Calculated properties

Al$_3$Pd$_2$Co (101) (P4/mmm), 11.1 Å film
functional: r²SCAN
net moment: 0.1 μB per atom

RhNi3, (100) film, about 8 Å thick ({0001} on the underlying hexagonal axes), with Pd for the outermost Ni
functional: HSE06
net moment: 0.7 μB per atom

Co$_3$MnSc$_2$ (P-3m1)
functional: r²SCAN
net moment: 0.8 μB per atom

RuMnCaSi$_2$ (100) (I-4m2), 4.0 Å film
functional: HSE06
net moment: 0.9 μB per atom

VZr$_2$N$_3$ (010) (Immm), 8.9 Å film
functional: LDA
net moment: 0.0 μB per atom

Ru$_2$PrP$_2$ (100) (I4/mmm), 8.1 Å film
functional: GGA-PBEsol
net moment: 0.4 μB per atom

CuCr$_2$Ti$_2$Te$_8$ (Imm2)
functional: vdW-DF-C09
net moment: 0.4 μB per atom

SnVTi$_2$, (110) thin film, about 12 Å thick (on the ordered crystal's own axes), with Pb for the outermost Sn
functional: LDA
net moment: 0.0 μB per atom

MoTlOCl4 (C2)
functional: MS-PBEl
net moment: 0.1 μB per atom

GdNaSe$_2$ (11-20) (R-3m), 6.2 Å film
functional: HSEsol
net moment: 1.8 μB per atom

V4Mn7NiGa4 (P-43m)
functional: r²SCAN
remark: doubtful
net moment: 0.9 μB per atom

Pt$_2$CoW (100) (I4/mmm), 7.5 Å film
functional: r2SCAN+rVV10
net moment: 0.4 μB per atom